Computed values

With r2SCAN+rVV10, we obtain for CsHo2Ag3Te5 (space group Cmcm) a u_rms(Ho) along a at 298 K of 0.110 angstrom, a root-mean-square displacement of holmium atoms along b at 298 K of 0.119 angstrom, a u_rms,∥c(Ho, 298 K) of 0.108 angstrom, a u_rms(Te) along a at 298 K of 0.113 angstrom, a root-mean-square displacement of tellurium atoms along b at 298 K of 0.112 angstrom and a u_rms,∥c(Te, 298 K) of 0.110 angstrom.

Calculations on tetragonal Ca₄BiPO (space group I4mm) (at a temperature of 300 K) with r2SCAN meta-GGA yield a κL along a in a single 100 nm grain of 2.0 W/(m K), a b-axis κph within one 100 nm crystallite of 2.0 W/(m K) and an intragranular κ_lat along the c axis (grain size 100 nm) of 1.2 W/(m K).